Calculated properties

PBE gives the (010) Sn2GeSeTe2 surface [P2_1/m, #11] (6.5 Å film) an average nearest-neighbor distance of 2.747 angstrom, a geometric slab thickness excluding atomic radii of 4.479 angstrom and a shortest interatomic distance d_min of 2.349 angstrom.
PBEsol predicts that the (100) surface of Ge3C [P-4m2] (9.1 Å film) has a surface energy of 0.94 J m⁻².
PBEsol predicts that Hf2SiGeO8 [P-4m2, #115] (remark: doubtful: it includes the strain energy of another functional's geometry) has a mixing energy relative to HfSiO4 and HfGeO4 in the F-43m structure of 2.510 meV/atom.
SCAN predicts that the Sn(In) defect (next to 1 P and 3 Sb) in In3PSb2 [P3m1, #156] (1 in 12) (remark: doubtful: it includes the strain energy of another functional's geometry) has a substitutional energy of 0.81 eV.
PBE+D4 gives a 2D sheet of GaS [R-3m, #166] (3 layers) an electron effective mass of 0.20 mₑ.
BLYP predicts that the (11-20) ZrWN2 surface [P-6m2, #187] (7.3 Å film) has a DOS within ~0.2 eV of EF of 0.284 states/eV per atom.
r2SCAN+SOC gives In2TeS2 [Imm2] a DOS within ~0.4 eV of EF of 0.086 states/eV per atom.
HSE06@PBE gives the neutral V(O) defect (next to 6 Mg) in Mg2ZnO3 [P-3m1, #164] (under +1.2% of biaxial strain in the (0001) plane ({111} on the underlying cubic axes), 24-atom cell) a calculated widest DOS gap near the Fermi level EF of 2.142 eV and a calculated HOMO-LUMO gap of 2.093 eV.
HSE06@PBE predicts that the (001) YNbO4 surface [P2/c, #13] (7.9 Å film) has an electron affinity (EA) of 2.75 eV.
PBE predicts that Li8SrCaB4O12 [P2/m] has a mean nearest-neighbour (NN) distance of calcium for a coordination number of 6 of 2.390 angstrom and a mean nearest-neighbour (NN) distance of strontium for a coordination number of 6 of 2.494 angstrom.
LDA predicts that a neutral Y-on-Sc antisite in YScO3 [R3c] (30-atom cell, from the pure elements) (remark: doubtful: it includes the strain energy of another functional's geometry) has a ΔEf of 0.24 eV.
LDA predicts that the (100) surface of AgCuAs2S2 [Pmn21] (3.9 Å film) (remark: doubtful: it includes the strain energy of another functional's geometry) has a surface energy of 0.55 J m⁻².